Compound; System; Method; Minimum Wiberg bond order between Co and a carboxyl O of the ligand; Highest WBI among the bonds from Co to the ligand's carboxyl O atoms; Lowest cobalt–amine N Wiberg bond order; WBI_max(Co–N_amine), ligand; Co–OH2 Wiberg bond index
aqueous [Co(C10H13N2O8)(H2O)]⁻; "distorted octahedral, quartet, ligand bound by 2 amine N and 3 carboxyl O, protonated at carboxyl O; ligand, in any protonation state: ethylenediaminetetraacetate"; ωB97M-V/SMD//B3LYP-D4 with no outer waters; 0.17; 0.20; 0.13; 0.17; 0.16